First-principles data

Formula & Space group & Theory & Magnetic moment [μ_B/atom] \\
\hline
Cr3TeBr7 & P3m1 & r2SCAN+rVV10 & 0.82 \\